First-principles data

crystal  space group  theory  result
inverse perovskite Ba<sub>3</sub>OPb  Pm-3m  r2SCAN+rVV10  reflectance at 450 nm 34 %; reflectance at 550 nm 41 %; reflectance at 633 nm 41 %; reflectance at 650 nm 40 %
Er<sub>6</sub>Zn<sub>23</sub>  Fm-3m  r2SCAN  lightness (L*) 82; CIELAB a* 0.00; b* 1; colour coordinate C* (CIELAB) 1
Al<sub>2</sub>AsSb  P-4m2  r2SCAN+rVV10  avg. Bader charge (Al) 1.95 e; avg. Bader charge (Sb) -1.88 e; avg. Bader charge (As) -2.03 e
Ga<sub>3</sub>Ni<sub>12</sub>Zn  P4/mmm  r2SCAN  Ga 4p orbital occupancy per atom 2.5; normalized first moment of the occupied Ga 4p projected density of states about E<sub>F</sub> -4.35 eV
Cl<sub>5</sub>FrSn<sub>2</sub>  I4/mcm  r2SCAN+rVV10  Sn 5s orbital occupancy per atom 1.9; centroid of the occupied Sn 5s PDOS (E<sub>VBM</sub> = 0) -4.20 eV; Sn 5p orbital occupancy per atom 1.4; Cl 3p orbital occupancy per atom 5.5; centroid of the occupied Cl 3p PDOS (E<sub>VBM</sub> = 0) -2.10 eV
CaO<sub>3</sub>Pt  P6<sub>3</sub>22  r2SCAN  hole effective mass in the ab plane 13 m_0; hole effective mass along [001] 1.3 m_0
MgZn<sub>11</sub>Zr  C2/m  r2SCAN  abs. cross section per particle volume (small sphere in water, 400–700 nm) 7.9 μm²/μm³; abs. cross section per particle volume (small sphere in water, 700–1350 nm) 3.9 μm²/μm³
W<sub>2</sub>O<sub>5</sub> (ditungsten pentoxide)  P2/m  r2SCAN+U  shear elastic modulus 80.3 GPa; modulus of elasticity in tension 214 GPa; transverse contraction ratio 0.33; mass per unit volume 7.89 g/cc; incompressibility K 207 GPa; universal elastic anisotropy (A<sub>U</sub>) 6.0
La<sub>2</sub>PtZn  Amm2  r2SCAN  bandwidth of hyperbolic dispersion 0.00 eV; interband ε<sub>2</sub> averaged over 800–2500 nm 47
BrLuSe  Pmmn  r2SCAN+rVV10  average atomic basin volume of lutetium from Bader analysis 14.3 Å3; average atomic basin volume of selenium from Bader analysis 34.4 Å3; average atomic basin volume of bromine from Bader analysis 38.1 Å3
C12H14B2F8N2  P21/c  r2SCAN+rVV10  avg. Bader charge (C) 0.22 e; avg. Bader charge (H) 0.14 e; avg. Bader charge (B) 2.51 e; avg. Bader charge (N) -1.34 e; avg. Bader charge (F) -0.86 e
In<sub>3</sub>Sc<sub>2</sub>Sr  P4/mmm  r2SCAN  shortest Sc–In bond length 3.08 angstrom; shortest Sr–In bond length 3.48 angstrom
Ac2RhBr  R-3m  r2SCAN+rVV10  imaginary dielectric function ε<sub>2</sub> (interband only) at 0.5 eV 48; imaginary dielectric function ε<sub>2</sub> (interband only) at 0.75 eV 26; imaginary dielectric function ε<sub>2</sub> (interband only) at 1 eV 17; imaginary dielectric function ε<sub>2</sub> (interband only) at 1.25 eV 11; imaginary dielectric function ε<sub>2</sub> (interband only) at 1.5 eV 7.1; imaginary dielectric function ε<sub>2</sub> (interband only) at 2 eV 8.8
C<sub>11</sub>H<sub>16</sub>Cl<sub>4</sub>  P2<sub>1</sub>  r2SCAN+rVV10 shifted to the HSE06 gap  direct absorption edge (α = 1 μm⁻¹) 4.79 eV; calculated energy difference ΔE (absorption onset minus band gap) 0.02 eV; direct absorption edge (α = 10 μm⁻¹) 5.10 eV; direct absorption coefficient at 589 nm 0.00 per μm; ideal solar cell efficiency for a 0.5 μm thick absorber with direct absorption only 0.0 %
IK<sub>5</sub>O<sub>2</sub>Pd  P4/mmm  r2SCAN+rVV10  in-plane (ab) electron effective mass 0.80 m_0; electron m* (∥ c) 1.6 m_0
KHgInF6  P-31c  r2SCAN shifted to the HSE06 gap  refractive index extrapolated to infinite wavelength 1.47; electronic part of the relative permittivity (ε<sub>el</sub>) 2.16; real refractive index (589 nm) 1.48; long-wavelength Δn 0.035; birefringence at a wavelength of 589 nm 0.037; reciprocal dispersive power 55
Ce<sub>3</sub>N<sub>6</sub>W<sub>2</sub>  I4/mmm  r2SCAN  Ce-5d N(E<sub>F</sub>) per eV per Ce atom 0.23; Ce-4f N(E<sub>F</sub>) per eV per Ce atom 0.85; W-5d N(E<sub>F</sub>) per eV per W atom 0.50; N-2p N(E<sub>F</sub>) per eV per N atom 0.089
PtO2  R-3m  r2SCAN+rVV10  conduction-band effective mass 0.96 m_0
SSe<sub>2</sub>SiY<sub>4</sub>  P2/m  r2SCAN  lightness (L*) 60; CIELAB a* -3; b* 4; colour coordinate C* (CIELAB) 5
Zr2GaSi  P21/m  r2SCAN  real permittivity ε′ at 633 nm 6.1; ε<sub>2</sub> at 633 nm 18
Au<sub>2</sub>IrMg<sub>5</sub>  Pbam  r2SCAN  avg. Bader charge (Mg) 1.56 e; avg. Bader charge (Ir) -3.28 e; avg. Bader charge (Au) -2.26 e
Au<sub>2</sub>GeP<sub>2</sub>  C2/m  r2SCAN  bulk modulus B 93 GPa
B<sub>4</sub>Cr<sub>3</sub>Mo  Imm2  r2SCAN  stiffness coefficient c<sub>44</sub> 233 GPa; stiffness coefficient c<sub>55</sub> 229 GPa; stiffness coefficient c<sub>66</sub> 275 GPa
Cu<sub>4</sub>KSb<sub>2</sub>  R-3m  r2SCAN  Sb 5p orbital occupancy per atom 4.1; normalized first moment of the occupied Sb 5p projected density of states about E<sub>F</sub> -3.17 eV